Calculated properties

Formula & Symmetry & Case & Functional & Electronic density of states near the Fermi level (within about 0.4 eV) [states/eV per atom] \\
\hline
ScZrSnC & P-3m1, #164 & scandium-site lutetium, 1 in every 8 substituted & HSE & 0.329 \\